Calculated properties

When Zn+Zr co-substituted rocksalt AlN (cation-site fractions: 8.33% Zn, 8.33% Zr) (relaxed lattice parameters and positions (zero stress), one Al$_{40}$Zn$_4$Zr$_4$N$_{48}$ SQS, no configurational averaging) is calculated with DFT-LDA (remark: the same calculation in r2SCAN+rVV10 missed its lab check), the energy relative to the wurtzite phase is 197.9 meV per formula unit.